{"compound": "ordered Ga0.25Al0.75N", "space_group": "Cm", "system": "biaxial ε∥ = -1.5%, (001) plane", "method": "DFT-LDA", "effective mass of electrons [mₑ]": 0.31}
{"compound": "ordered In0.8Ga0.2P0.4As0.6", "space_group": "R3m", "method": "PET-OMat-S (machine-learned potential)", "mean atomic volume [Å³/atom]": 27.2}
{"compound": "Pb3ZrTi2O9", "space_group": "Pmm2", "system": "under uniaxial strain of +1.5% in the [100] direction, other dimensions fixed", "method": "DFT-LDA", "calculated energy band gap [eV]": 1.94}
{"compound": "marcasite-type osmium diphosphide", "space_group": "Pnnm", "system": "uniaxial strain ε = -2% along [100]", "method": "DFT (r2SCAN)", "remark": "without LO-TO splitting", "top zone-centre optical mode [cm⁻¹]": 543}
{"compound": "GeSi3", "space_group": "P21/m", "method": "WC", "calculated Eg^dir [eV]": 0.185}
{"compound": "Ba2TiTaO6", "space_group": "P4/mmm", "system": "(100) biaxial strain, ε∥ = +2%, ε⊥ = 0", "method": "DFT (PBEsol)", "near-Fermi-level density of states (DOS, window half-width ≈ 0.2 eV) [states/eV per atom]": 0.257}
{"compound": "GaAl2", "space_group": "P-3m1", "method": "DFT-LDA", "remark": "without LO-TO splitting", "top zone-centre optical mode [cm⁻¹]": 269}
{"compound": "CrBiMoSb3", "space_group": "Pm", "system": "+2.4% uniaxial strain along [100]", "method": "PW91", "net magnetization [Bohr magnetons per atom]": 0.80}
{"compound": "TiSSe", "system": "sheet, -2.4% biaxial strain in its plane", "method": "DFT-LDA", "near-Fermi-level density of states (DOS, window half-width ≈ 0.2 eV) [states/eV per atom]": 0.332, "strain energy [meV/atom]": 11.10, "mean in-plane stress (σxx + σyy)/2 (negative in compression) [N/m]": -2.258}
{"compound": "thallium monoselenide", "space_group": "Fm-3m", "method": "MS2", "calculated energy band gap [eV]": 0.00, "measured": "TlSe (I4/mcm): band gap 0.74 eV (298 K)"}
{"compound": "ZrSi2", "space_group": "Cmcm", "system": "+0.5% biaxial strain in the (001) plane", "method": "SevenNet-l3i5 (machine-learned potential)", "strain energy [meV/atom]": 0.522, "average of the two in-plane principal stresses (tension taken as positive) [GPa]": 0.990}
{"compound": "TaNb2N3", "space_group": "P-3m1", "system": "at 10 GPa", "method": "DFT (PBE)", "near-Fermi-level density of states (DOS, window half-width ≈ 0.2 eV) [states/eV per atom]": 0.438}
{"compound": "CsRbSnClI5", "space_group": "Imm2", "method": "DFT (r2SCAN)", "E_f [eV per atom]": -1.28}
{"compound": "Hf2ZrGeO8", "space_group": "P2/m", "method": "DFT (r2SCAN)", "shortest bond length from Zr to its first coordination sphere [angstrom]": 2.080, "d_max from Zr to its first coordination shell [angstrom]": 2.119}
{"compound": "InGaScAlO6", "space_group": "Cm", "system": "at a pressure of 7.5 GPa", "method": "DFT (PBE)", "mean atomic volume [Å³/atom]": 11.6}
{"compound": "scandium tantalate", "space_group": "Cmc21", "method": "SevenNet-l3i5 (machine-learned potential)", "remark": "without LO-TO splitting", "top zone-centre optical mode [cm⁻¹]": 957}